DFT results

BiSn₂SbTe₅(010) slab [Cm], t_film = 6.2 Å / TM / ionization potential (IP): 4.51 eV
MgPb₄SeS₄ [I4/m] / r2SCAN / excess enthalpy over a mechanical mixture of I4 Pb₄MgS₅ and I4 Pb₄MgSe₅: 4.012 meV per atom
HgCd₂STe₂ [I4̄m2] / PBEsol / volume per atom: 31.0 Å³/atom
Sn₃ZrO₈ [Immm] / rigid-ion Morse (force field) / volume per atom: 12.2 Å³/atom
ReWS₄ [Cm] / LDA (remark: doubtful: it includes the strain energy of another functional's geometry) / formation energy from the elements: -0.75 eV/atom
CsCl-type RuV, lutetium atom occupying a vanadium lattice site, 25% Lu doping / r2SCAN / density of states within about 0.4 eV of the Fermi energy: 0.851 states/eV per atom
Fe₄YbGe₂(001) slab [P4₂/mnm], t_film = 9.4 Å / BEEF-vdW (remark: 4f moments left out) / net magnetic moment μ: 1.13 μB per atom
ZrNaS₂ [R3̄m] / r2SCAN / a: 3.677 Å / length of lattice vector c: 20.30 Å / mass density: 3.738 g cm⁻³ / ⟨d_NN⟩: 2.667 Å / closest atom–atom distance: 2.617 Å [experiment: a = 3.666, c = 20.35 Å (Ia (α-NaFeO2 type), X-ray powder diffraction)]